Compound; Symmetry; System; Functional; Hole mass (harmonic mean over directions) [m_e]
RhBaO6I; P312; at 5 GPa; DFT (LDA); 4.000